Calculated properties

crystal  symmetry  system  theory  remark  result
4H-SiC  P6₃mc, hexagonal  Va(C)–B(Si) pair, in its lowest form at each charge  DD-r2SCAN  not checked against measurements  V_rel (q = -1, E_F = VBM) -6.3 Å^3; ΔV_rel (q = -1, E_F = E_C) -6.8 Å^3; dE_f/dε_∥ ((001) biaxial strain, tension positive, charge state -1, E_F = E_VBM) 311 meV/%; dE_f/dε for uniaxial stress ∥ [100] (ε > 0 in tension, q = -1, E_F = E_VBM, min. over orientations) 32 meV/%; upper limit over orientations of the formation energy vs. tensile strain slope, uniaxial stress along [100], charge -1, Fermi energy at the valence band edge 249 meV/%
ferroelectric orthorhombic HfO₂  -  Va(O)–C(O) pair, in the lowest form on its migration path  DFT-PBEsol  a rival form or path lies close; not checked against measurements  V_rel (q = -2, E_F = VBM) 5.6 Å^3; ΔV_rel (q = -2, E_F = E_C) 1.9 Å^3
diamond cubic Si  Fd3̄m, cubic  Nᵢ–Hᵢ pair, in its lowest form at each charge  hybrid DFT (HSE06)  -  defect relaxation volume for q = 0 13.8 Å^3; lowest (most negative or least positive) strain derivative of the formation energy among defect orientations, (001) biaxial tension, q = 0 -110 meV/%; biaxial strain coefficient of the defect formation energy ((001) plane, tensile positive), highest value over all orientations, charge state 0 -105 meV/%; dE_f/dε for uniaxial stress ∥ [110] (ε > 0 in tension, q = 0, min. over orientations) -113 meV/%; highest slope of formation energy vs. tensile strain among defect orientations, uniaxial stress along [110], charge 0 11 meV/%
corundum (Al₂O₃)  -  Va(O)–F(O) pair, in its lowest form at each charge  DFT (r2SCAN)  not checked against measurements  V_rel (q = +1, E_F = VBM) 0.6 Å^3; ΔV_rel (q = +1, E_F = E_C) 8.6 Å^3; dE_f/dε_∥ ((001) biaxial strain, tension positive, charge state +1, E_F = E_VBM) 68 meV/%; dE_f/dε for uniaxial stress ∥ [100] (ε > 0 in tension, q = +1, E_F = E_VBM, min. over orientations) 9 meV/%; upper limit over orientations of the formation energy vs. tensile strain slope, uniaxial stress along [100], charge +1, Fermi energy at the valence band edge 48 meV/%